Formula, Case, Functional, Shortest distance from the molecule's Hf to the surface's W [Å], Nearest-neighbor distance from the molecule's Hf to inhibitor Cl [Å], Shortest distance from the molecule's Cl to the surface's W [Å], "z(Hf, precursor) − z(top heavy atom, undisturbed layer) [Å]", net QTAIM (Bader) charge of the adsorbed species [e]
clean tungsten (110) surface, "HfCl4 adsorbed on a full inhibitor layer of trichloro(propyl)silane (bound by Si(nPr)Cl3 → SiC3H7* + 3 Cl*; 1.3 per nm²), simulation cell cross-section 1.48 nm²", r2SCAN+rVV10, 3.39, 2.81, 2.51, -1.1, -0.23